r2SCAN+rVV10 run on ZnEt2 adsorbed on fluorinated wurtzite ZnO(10-10), with 11.9 F per nm², molecular adsorption, coverage 0.50 nm⁻² (remark: the surface is metastable, as it has a lower form; a bond of the surface opens) finished: min d(Zn–Zn) (adsorbate–substrate) = 2.57 Å, shortest bond from adsorbate Zn to surface F = 2.19 Å, shortest bond from adsorbate C to surface Zn = 2.06 Å, largest adsorption-induced change in Zn-C bond length = 0.201 Å, largest adsorption-induced change in C-H bond length = 0.010 Å